DFT results

With vdW-DF-cx, we obtain for Si4CGe3 in Amm2 (+3% uniaxial strain along [100], other dimensions held) a density of states within about 0.2 eV of the Fermi level of 0.133 states/eV per atom.
With PBEsol, we obtain for Pt3Al in Pm-3m (+1.5% uniaxial strain along [110]) a density of states within about 0.2 eV of the Fermi level of 0.658 states/eV per atom, a mean Fermi velocity of 3.855 10⁵ m/s, an energy relative to the unstrained cell of 2.636 meV/atom and a uniaxial stress, positive in tension of 4.069 GPa.
Calculations on SrMgVO4 in I4mm with optB88-vdW yield a density of states within about 0.2 eV of the Fermi level of 0.330 states/eV per atom, a spin polarisation near the Fermi level of 83.97 % and a largest spin moment on one atom of 0.769 μB.
Calculations on Cu3Au-type Cu3Pd (-4.5% biaxial strain parallel to (001)) with revPBE yield a density of states within about 0.2 eV of the Fermi level of 0.346 states/eV per atom and a mean Fermi velocity of 7.195 10⁵ m/s.